Q: What does harmonic transition-state theory on RPBE//rev-vdW-DF2 give for SiH3Cl(ads) → SiH2Cl(ads) + H(ads) on WSi2(112) (tetragonal, Si termination, F precoverage 16.9 nm⁻²) (1.24 nm² of surface per periodic cell) (remark: the surface itself rearranges; the layer has a lower arrangement that the search missed; the barrier may be too high, as the path starts above the reactants' lowest state; the layer rearranges into a higher form than its reference, and a lower one may exist; may include a further rebuilding of the surface; the reactant is unbound in this method, so this means little)?
A: The log10 of the forward rate coefficient in s⁻¹ at 200 °C is -23.3, the log10 of the forward rate coefficient in s⁻¹ at 300 °C is -17.3 and the log10 of the forward rate coefficient in s⁻¹ at 400 °C is -13.1.

Q: What does harmonic transition-state theory on optB88-vdW//rev-vdW-DF2 give for Mo(PF3)2(a) → Mo(PF3)(a) + PF3(a) at the Si-terminated Mo5Si3(110) surface (remark: the same calculation in rev-vdW-DF2 missed its lab check on barriers; an earlier saddle may be higher)?
A: The log10 of the forward rate coefficient in s⁻¹ at 200 °C is -5.6, the log10 of the forward rate coefficient in s⁻¹ at 300 °C is -2.4 and the log10 of the forward rate coefficient in s⁻¹ at 400 °C is -0.2.

Q: What does harmonic transition-state theory on r2SCAN+rVV10//rev-vdW-DF2 give for the loss of one Cl atom from adsorbed SiH2Cl2 to the Co/Si-terminated CoSi2(110) surface, leaving SiH2Cl* and Cl* (remark: the same calculation in rev-vdW-DF2 missed its lab check on barriers; it probably has a faster way to split)?
A: The log10 of the forward rate coefficient in s⁻¹ at 200 °C is 7.4, the log10 of the forward rate coefficient in s⁻¹ at 300 °C is 8.2, the log10 of the forward rate coefficient in s⁻¹ at 400 °C is 8.8, the base-10 logarithm of the per-site reverse rate constant in s⁻¹ at 300 °C and unit coverages is -1.8 and the log10 of the reaction probability per gas-surface collision at 300 °C is -4.0.

Q: What does harmonic transition-state theory on rev-vdW-DF2 give for the CH2C(CH2)NH* → CH2C(CH2)N* + H* step on the (001) face of Al/Cu-terminated η2-CuAl, indexed with b < c < a (remark: this method missed its lab check on barriers)?
A: The log10 of the forward rate coefficient in s⁻¹ at 200 °C is -2.7, the log10 of the forward rate coefficient in s⁻¹ at 300 °C is 0.2, the log10 of the forward rate coefficient in s⁻¹ at 400 °C is 2.2 and the base-10 logarithm of the per-site reverse rate constant in s⁻¹ at 300 °C and unit coverages is 2.2.

Q: What does harmonic transition-state theory on optB88-vdW//rev-vdW-DF2 give for the reaction Rh(EtCp)(chd)* → Rh(cyclo[CH2CHCHCHCHCH])(EtCp)* + H* on Rh(111) precovered with 7.6 O per nm² (1.57 nm² cell, chd: 1,3-cyclohexadiene) (remark: the same calculation in rev-vdW-DF2 missed its lab check on clean surfaces' barriers; the layer rearranges into a lower form than its reference; includes a transfer of charge that depends on the cell, and is probably overstated; the layer has a lower arrangement that the search missed; counts from the reactant's rearranged layer; the top may be too high, as its layer is in a higher form than the reactant's; the search may have missed a lower arrangement of the layer; may be too fast, as any rise to the separated fragments isn't counted)?
A: The log10 of the forward rate coefficient in s⁻¹ at 200 °C is 9.8, the log10 of the forward rate coefficient in s⁻¹ at 300 °C is 10.3 and the log10 of the forward rate coefficient in s⁻¹ at 400 °C is 10.6.

Q: What does harmonic transition-state theory on optB88-vdW//rev-vdW-DF2 give for the dissociation step RuCl2(CO)3(ad) → RuCl2(CO)2(ad) + CO(ad) on Ru(0001) precovered with 7.9 × 10¹⁴ CO/cm² (1.02 nm² of surface per periodic cell) (remark: the same calculation in rev-vdW-DF2 missed its lab check on clean surfaces' barriers; may be too fast, as any rise to the separated fragments isn't counted)?
A: The log10 of the forward rate coefficient in s⁻¹ at 200 °C is 7.5, the log10 of the forward rate coefficient in s⁻¹ at 300 °C is 8.4, the log10 of the forward rate coefficient in s⁻¹ at 400 °C is 9.0 and the log10 of the unblocked reaction probability per gas-surface encounter at 300 °C (no blocking by the layer) is 0.0.

Task: estimate the harmonic transition-state theory on optB88-vdW//rev-vdW-DF2 result for Ru(PF3)3* dissociation into Ru(PF3)2* and PF3* on the Al/Ru-terminated RuAl(110) surface (remark: the same calculation in rev-vdW-DF2 missed its lab check on barriers).
Answer: log10 of the forward rate coefficient in s⁻¹ at 200 °C 11.3, log10 of the forward rate coefficient in s⁻¹ at 300 °C 11.6 and log10 of the forward rate coefficient in s⁻¹ at 400 °C 11.8

Task: estimate the harmonic transition-state theory on rev-vdW-DF2 result for the reaction Sc(cyclo[CCHCHCHCH])* → Sc* + cyclo[CCHCHCHCH]* on Sc/Si-terminated ScSi(010) (axes c < a < b) (remark: this method missed its lab check on barriers; the saddle has no imaginary mode on a rigid slab; DFT didn't follow the whole path).
Answer: log10 of the forward rate coefficient in s⁻¹ at 200 °C -5.9, log10 of the forward rate coefficient in s⁻¹ at 300 °C -2.7, log10 of the forward rate coefficient in s⁻¹ at 400 °C -0.4 and base-10 logarithm of the per-site reverse rate constant in s⁻¹ at 300 °C and unit coverages 9.4

Q: What does harmonic transition-state theory on optB88-vdW//rev-vdW-DF2 give for the dissociation step Mo(NH)(CO)4(ad) → Mo(NH)(CO)3(ad) + CO(ad) on β-Mo2N(001) with mixed Mo/N termination (remark: the same calculation in rev-vdW-DF2 missed its lab check on barriers; an earlier saddle may be higher)?
A: The log10 of the forward rate coefficient in s⁻¹ at 200 °C is 11.3, the log10 of the forward rate coefficient in s⁻¹ at 300 °C is 11.4, the log10 of the forward rate coefficient in s⁻¹ at 400 °C is 11.6 and the base-10 logarithm of the per-site reverse rate constant in s⁻¹ at 300 °C and unit coverages is 8.3.

Task: estimate the harmonic transition-state theory on r2SCAN+rVV10//rev-vdW-DF2 result for the reaction Si2Cl6* → SiCl2SiCl3* + Cl* on Si-terminated IrSi(011) (axes b < a < c) precovered with 7.6 Cl per nm² (1.57 nm² of surface per periodic cell) (remark: the same calculation in rev-vdW-DF2 missed its lab check on clean surfaces' barriers; the layer rearranges into a higher form than its reference, and a lower one may exist; may be too fast, as any rise to the separated fragments isn't counted).
Answer: log10 of the forward rate coefficient in s⁻¹ at 200 °C -14.6, log10 of the forward rate coefficient in s⁻¹ at 300 °C -10.1, log10 of the forward rate coefficient in s⁻¹ at 400 °C -6.9 and log10 of the unblocked reaction probability per gas-surface encounter at 300 °C (no blocking by the layer) -23.4

Task: estimate the harmonic transition-state theory on r2SCAN+rVV10//rev-vdW-DF2 result for the reaction Ti(CH3CH(CH3)O)2* → Ti(CH3CH(CH3)O)(CH3C(CH3)O)* + H* on Si/Ti-terminated Ti5Si3(0001) (remark: the same calculation in rev-vdW-DF2 missed its lab check on barriers; run without spin, with rev-vdW-DF2's change with spin added; the program warned about an electronic state).
Answer: log10 of the forward rate coefficient in s⁻¹ at 200 °C 10.5, log10 of the forward rate coefficient in s⁻¹ at 300 °C 10.9, log10 of the forward rate coefficient in s⁻¹ at 400 °C 11.2 and base-10 logarithm of the per-site reverse rate constant in s⁻¹ at 300 °C and unit coverages -0.7

Task: estimate the harmonic transition-state theory on RPBE//rev-vdW-DF2 result for the reaction CCHC(O)O* → CHC* + CO2* on Pt(111).
Answer: log10 of the forward rate coefficient in s⁻¹ at 200 °C 5.0, log10 of the forward rate coefficient in s⁻¹ at 300 °C 6.7, log10 of the forward rate coefficient in s⁻¹ at 400 °C 7.9 and base-10 logarithm of the per-site reverse rate constant in s⁻¹ at 300 °C and unit coverages 2.3

Task: estimate the harmonic transition-state theory on optB88-vdW//rev-vdW-DF2 result for the reaction CH* → C* + H* on Al/Cu-terminated θ-CuAl2(101) (remark: the same calculation in rev-vdW-DF2 missed its lab check on barriers).
Answer: log10 of the forward rate coefficient in s⁻¹ at 200 °C 0.6, log10 of the forward rate coefficient in s⁻¹ at 300 °C 2.8 and log10 of the forward rate coefficient in s⁻¹ at 400 °C 4.4

Task: estimate the harmonic transition-state theory on optB88-vdW//rev-vdW-DF2 result for the reaction HfCp(NH)Cl2* → HfCpCl2* + NH* on Hf/N-terminated HfN(100) (remark: the same calculation in rev-vdW-DF2 missed its lab check on barriers).
Answer: log10 of the forward rate coefficient in s⁻¹ at 200 °C -3.7, log10 of the forward rate coefficient in s⁻¹ at 300 °C -0.8, log10 of the forward rate coefficient in s⁻¹ at 400 °C 1.2 and base-10 logarithm of the per-site reverse rate constant in s⁻¹ at 300 °C and unit coverages 9.6

Q: What does harmonic transition-state theory on RPBE//rev-vdW-DF2 give for the reaction Ir(C2H4)2(Cp)* → Ir(C2H4)(Cp)* + C2H4* on Ir(111) precovered with 5.0 O per nm² (1.61 nm² of surface per periodic cell) (remark: may be too fast, as any rise to the separated fragments isn't counted; the reactant is unbound in this method, so this means little)?
A: The log10 of the forward rate coefficient in s⁻¹ at 200 °C is -1.3, the log10 of the forward rate coefficient in s⁻¹ at 300 °C is 1.6 and the log10 of the forward rate coefficient in s⁻¹ at 400 °C is 3.5.

Q: What does harmonic transition-state theory on optB88-vdW//rev-vdW-DF2 give for O transfer from adsorbed HCHO to the Si/Ti-terminated C54-TiSi2(131) surface (unit cell with a < b < c) to give CH2* and O* (remark: the same calculation in rev-vdW-DF2 missed its lab check on barriers)?
A: The log10 of the forward rate coefficient in s⁻¹ at 200 °C is 5.0, the log10 of the forward rate coefficient in s⁻¹ at 300 °C is 6.4, the log10 of the forward rate coefficient in s⁻¹ at 400 °C is 7.4, the base-10 logarithm of the per-site reverse rate constant in s⁻¹ at 300 °C and unit coverages is -7.8 and the log10 of the reaction probability per gas-surface collision at 300 °C is 0.0.

Task: estimate the harmonic transition-state theory on optB88-vdW//rev-vdW-DF2 result for MoOCl4* → MoOCl3* + Cl* on Mo(321) already carrying 5.4 × 10¹⁴ Al adatoms/cm² (1.11 nm² of surface per periodic cell) (remark: the same calculation in rev-vdW-DF2 missed its lab check on clean surfaces' barriers; an adsorbed state may be short-lived; it may split as it lands; may be too fast, as any rise to the separated fragments isn't counted).
Answer: log10 of the forward rate coefficient in s⁻¹ at 200 °C 12.4, log10 of the forward rate coefficient in s⁻¹ at 300 °C 12.5 and log10 of the forward rate coefficient in s⁻¹ at 400 °C 12.5

Q: What does harmonic transition-state theory on RPBE//rev-vdW-DF2 give for Si2H6* scission to SiH3SiH2* + H* on Si-terminated PtSi (011) (axis convention b < a < c) precovered by 15.8 Si nm⁻² (1.58 nm² of surface per periodic cell) (remark: the search may have missed a lower arrangement of the layer; the reactant is unbound in this method, so this means little)?
A: The log10 of the forward rate coefficient in s⁻¹ at 200 °C is 4.8, the log10 of the forward rate coefficient in s⁻¹ at 300 °C is 5.9 and the log10 of the forward rate coefficient in s⁻¹ at 400 °C is 6.7.

Task: estimate the harmonic transition-state theory on optB88-vdW//rev-vdW-DF2 result for the reaction Ni(EtCp)* → Ni(cyclo[C(CHCH3)CHCHCHCH])* + H* on Ni/Si-terminated NiSi(010) (axes b < a < c) (remark: the same calculation in rev-vdW-DF2 missed its lab check on barriers; the barrier may be too low, as DFT didn't follow the whole path).
Answer: log10 of the forward rate coefficient in s⁻¹ at 200 °C 7.4, log10 of the forward rate coefficient in s⁻¹ at 300 °C 8.4 and log10 of the forward rate coefficient in s⁻¹ at 400 °C 9.1

Q: What does harmonic transition-state theory on r2SCAN+rVV10//rev-vdW-DF2 give for Co(CH2CHCH2)(CO)3* dissociation to Co(CH2CHCH)(CO)3* + H* on the Co/Si termination of CoSi(100), H-precovered at 15.4 nm⁻² (1.56 nm² of surface per periodic cell) (remark: the same calculation in rev-vdW-DF2 missed its lab check on clean surfaces' barriers; an adsorbed state may be short-lived; the slab's lower magnetic state isn't used; may be too fast, as any rise to the separated fragments isn't counted)?
A: The log10 of the forward rate coefficient in s⁻¹ at 200 °C is 7.0, the log10 of the forward rate coefficient in s⁻¹ at 300 °C is 8.1 and the log10 of the forward rate coefficient in s⁻¹ at 400 °C is 8.9.

Task: estimate the harmonic transition-state theory on rev-vdW-DF2 result for the reaction Sc(N(CH3)2)3* → Sc(CH3NCH2)(N(CH3)2)2* + H* on Al/Sc-terminated Al3Sc(111) precovered with 10.3 H per nm² (2.03 nm² of surface per periodic cell) (remark: this method missed its lab check on clean surfaces' barriers; the surface itself rearranges; may be too fast, as any rise to the separated fragments isn't counted).
Answer: log10 of the forward rate coefficient in s⁻¹ at 200 °C 2.1, log10 of the forward rate coefficient in s⁻¹ at 300 °C 3.9 and log10 of the forward rate coefficient in s⁻¹ at 400 °C 5.2

Task: estimate the harmonic transition-state theory on r2SCAN+rVV10//rev-vdW-DF2 result for the reaction Ta((CH3)3CN)* → Ta* + (CH3)3CN* on Al-terminated Al3Ta(110) precovered with 17.2 Al per nm² (1.4 nm² cell) (remark: the same calculation in rev-vdW-DF2 missed its lab check on clean surfaces' barriers; the surface itself rearranges; the layer rearranges into a higher form than its reference, and a lower one may exist; an adsorbed state may be short-lived; the barrier may be far too high, as the path may not begin at the reactant's lowest pose; a lower path, on which other bonds change too, may exist; only an estimate, as no saddle converged).
Answer: log10 of the forward rate coefficient in s⁻¹ at 200 °C -10.6, log10 of the forward rate coefficient in s⁻¹ at 300 °C -6.4 and log10 of the forward rate coefficient in s⁻¹ at 400 °C -3.3

Q: What does harmonic transition-state theory on rev-vdW-DF2 give for the reaction CH3C(CH2)CH2* → tmm* + H* on Al-terminated Ni2Al3(10-11) (tmm: trimethylenemethane) (remark: this method missed its lab check on barriers)?
A: The log10 of the forward rate coefficient in s⁻¹ at 200 °C is 4.8, the log10 of the forward rate coefficient in s⁻¹ at 300 °C is 6.3, the log10 of the forward rate coefficient in s⁻¹ at 400 °C is 7.3 and the base-10 logarithm of the per-site reverse rate constant in s⁻¹ at 300 °C and unit coverages is 1.0.

Q: What does harmonic transition-state theory on rev-vdW-DF2 give for the dissociation of Al(N(CH3)2)F2* into AlF2* and N(CH3)2* on Al-terminated NiAl(100) (remark: this method missed its lab check on barriers)?
A: The log10 of the forward rate coefficient in s⁻¹ at 200 °C is 5.1, the log10 of the forward rate coefficient in s⁻¹ at 300 °C is 6.6, the log10 of the forward rate coefficient in s⁻¹ at 400 °C is 7.7, the base-10 logarithm of the per-site reverse rate constant in s⁻¹ at 300 °C and unit coverages is 8.4 and the log10 of the reaction probability per gas-surface collision at 300 °C is 0.0.

Task: estimate the harmonic transition-state theory on optB88-vdW//rev-vdW-DF2 result for the splitting of surface-bound Si2Cl6 into adsorbed SiCl2SiCl3 and one chlorine adatom on the silicon-terminated (10-12) face of NbSi2 precovered with 5.2 iodine atoms per square nanometer (1.53 nm² of surface per periodic cell) (remark: the same calculation in rev-vdW-DF2 missed its lab check on clean surfaces' barriers; DFT didn't follow the whole path; may be too fast, as any rise to the separated fragments isn't counted).
Answer: log10 of the forward rate coefficient in s⁻¹ at 200 °C -0.9, log10 of the forward rate coefficient in s⁻¹ at 300 °C 1.3, log10 of the forward rate coefficient in s⁻¹ at 400 °C 2.8 and log10 of the unblocked reaction probability per gas-surface encounter at 300 °C (no blocking by the layer) -9.2

Q: What does harmonic transition-state theory on optB88-vdW//rev-vdW-DF2 give for the reaction Zr(CH3)Cp2Cl* → ZrCp2Cl* + CH3* on Al-terminated D023-ZrAl3(110) (remark: the same calculation in rev-vdW-DF2 missed its lab check on barriers; only an estimate, as no saddle converged)?
A: The log10 of the forward rate coefficient in s⁻¹ at 200 °C is 6.3, the log10 of the forward rate coefficient in s⁻¹ at 300 °C is 7.4, the log10 of the forward rate coefficient in s⁻¹ at 400 °C is 8.2 and the base-10 logarithm of the per-site reverse rate constant in s⁻¹ at 300 °C and unit coverages is 1.4.

Task: estimate the harmonic transition-state theory on r2SCAN+rVV10//rev-vdW-DF2 result for the reaction Mo(Cp)* → Mo(cyclo[CCHCHCHCH])* + H* on Mo/Si-terminated tetragonal MoSi2(110) (remark: the same calculation in rev-vdW-DF2 missed its lab check on barriers).
Answer: log10 of the forward rate coefficient in s⁻¹ at 200 °C 4.5, log10 of the forward rate coefficient in s⁻¹ at 300 °C 5.8, log10 of the forward rate coefficient in s⁻¹ at 400 °C 6.7 and base-10 logarithm of the per-site reverse rate constant in s⁻¹ at 300 °C and unit coverages 8.7

Task: estimate the harmonic transition-state theory on RPBE//rev-vdW-DF2 result for the reaction Ti(CH3)Cl2* → Ti(CH3)Cl* + Cl* on N/Ti-terminated TiN(100).
Answer: log10 of the forward rate coefficient in s⁻¹ at 200 °C 1.6, log10 of the forward rate coefficient in s⁻¹ at 300 °C 3.5, log10 of the forward rate coefficient in s⁻¹ at 400 °C 4.8 and base-10 logarithm of the per-site reverse rate constant in s⁻¹ at 300 °C and unit coverages 8.3

Q: What does harmonic transition-state theory on r2SCAN+rVV10//rev-vdW-DF2 give for the reaction Ni(CH2CHCH2)(Cp)* → Ni(Cp)* + CH2CHCH2* on Si-terminated NiSi2(111) precovered with 5.2 CH2CHCH2 per nm² (1.15 nm² of surface per periodic cell) (remark: the same calculation in rev-vdW-DF2 missed its lab check on clean surfaces' barriers; the surface itself rearranges; the layer rearranges into a lower form than its reference; the barrier may be too high, as the path starts above the reactants' lowest state; counts from the reactant's rearranged layer; the top may be too high, as its layer is in a higher form than the reactant's; the search may have missed a lower arrangement of the layer; the path may rise further; a lower path may have been missed; only an estimate, as no saddle converged; may be too fast, as any rise to the separated fragments isn't counted)?
A: The log10 of the forward rate coefficient in s⁻¹ at 200 °C is -29.3, the log10 of the forward rate coefficient in s⁻¹ at 300 °C is -22.2 and the log10 of the forward rate coefficient in s⁻¹ at 400 °C is -17.2.